DFT results

At the transition-state theory on optB88-vdW//r²SCAN+rVV10 (no better than guessing on published processes) level, the initial uptake of trimethylaluminium with no inhibitor on clean Cu(111) compared with amorphous SiO$_{2}$ with an OH density of 4.1 nm⁻² (precursor supplied at 10 Pa) (remark: r2SCAN+rVV10 missed its lab check on sticking probabilities; first steps on ideal surfaces, not a film's selectivity; one patch of a glass that a learned potential made; the limits are for a further step that takes 1 s or no time; the slab has a lower form; this approach missed its lab check on selectivity; uptake on Cu(111) may be too high) shows a lower limit of the common logarithm of the Cu(111)-to-SiO$_{2}$ uptake-rate ratio at 150 °C of -8.7, a lower limit of the common logarithm of the Cu(111)-to-SiO$_{2}$ uptake-rate ratio at 250 °C of -7.9, a lower limit of the common logarithm of the Cu(111)-to-SiO$_{2}$ uptake-rate ratio at 350 °C of -7.4, an upper limit of the log10 uptake-rate ratio Cu(111)/SiO$_{2}$ at 150 °C of 0.0, an upper limit of the log10 uptake-rate ratio Cu(111)/SiO$_{2}$ at 250 °C of -0.2 and an upper limit of the log10 uptake-rate ratio Cu(111)/SiO$_{2}$ at 350 °C of -0.5.